low-density a-InGaZnO$_{4}$ model with ρ = 4.75 g·cm⁻³, O atom (neighbours Ga at 1.83 Å (which has 3 O), In at 2.03 Å (5 O), Zn at 2.10 Å (4 O); 3.14 Å from the defect) at an O vacancy (charge 0; the missing O was bonded to 1 In, 1 Ga and 1 Zn; nearest metals In at 1.6 Å, Ga at 1.7 Å, Zn at 1.8 Å, In at 3.7 Å and Zn at 4.0 Å)
functional: LAK ΔSCF on r2SCAN geometries
remark: not checked against measurements; a learned potential made the glass
core-electron binding energy shift ΔCEBE of O 1s from the O mean in the defect-free film: -0.47 eV